compound & space group & case & method & result \\
\hline
MnB3 & C2/m & - & PBEsol+DMFT & largest screened d-shell local moment in the paramagnetic phase 0.753 Bohr magnetons; maximum instantaneous local moment of a d shell 1.944 Bohr magnetons; quasiparticle mass enhancement 2.251 \\
SnFe$_8$ & I4/mmm & - & PBEsol+DMFT & largest screened d-shell local moment in the paramagnetic phase 0.987 Bohr magnetons; maximum instantaneous local moment of a d shell 2.019 Bohr magnetons; quasiparticle mass enhancement 2.138 \\
AgNiO2 & - & (001) film, about 7 Å thick (on the ordered crystal's own axes), with Na for the outermost Ag & PBEsol+DMFT & largest screened d-shell local moment in the paramagnetic phase 1.098 Bohr magnetons; maximum instantaneous local moment of a d shell 1.432 Bohr magnetons \\
CoRhTi$_4$ & P4/mmm & - & PBEsol+DMFT & largest screened d-shell local moment in the paramagnetic phase 0.265 Bohr magnetons; maximum instantaneous local moment of a d shell 1.647 Bohr magnetons \\
cubic CaF$_2$ & - & Nb-for-Ca substitution ($\mathrm{Nb_{Ca}}$), 1/8 substitution & PBEsol+DMFT & largest screened d-shell local moment in the paramagnetic phase 0.999 Bohr magnetons; maximum instantaneous local moment of a d shell 1.083 Bohr magnetons \\
Ni$_3$FeP$_2$ & C2/c & - & PBEsol+DMFT & largest screened d-shell local moment in the paramagnetic phase 0.093 Bohr magnetons; maximum instantaneous local moment of a d shell 1.654 Bohr magnetons \\
SrFeGa4 & Pmma & - & PBEsol+DMFT & largest screened d-shell local moment in the paramagnetic phase 0.776 Bohr magnetons; maximum instantaneous local moment of a d shell 1.854 Bohr magnetons \\
Rh$_5$FeMg$_4$ & P4/mmm & (101)-oriented surface, 9.0 Å slab & PBEsol+DMFT & largest screened d-shell local moment in the paramagnetic phase 2.943 Bohr magnetons; maximum instantaneous local moment of a d shell 3.083 Bohr magnetons \\